Simulation summary

[GGA-PBEsol] MgCdTe2 in R3m, -2% uniaxial strain along [0001]: volume = 33.6 A^3/atom
[HISS+SOC] SrMgCuSi2 in I-4m2: theoretical E_gap = 0.00 eV
[r²SCAN+D3(BJ)] α-O in C2/m: theoretical E_gap = 2.25 eV
[GGA-PBEsol] Ca₃ZnO₄ in Pm: volume = 15.0 A^3/atom